r2SCAN meta-GGA run on V₁₂SnGeSi₂ (Fm3̄) (remark: doubtful: it includes the strain energy of another functional's geometry) finished: ΔH_mix relative to V₆GeSi (Pm3̄) and V₆SnSi (Pm3̄) = -4.533 meV atom⁻¹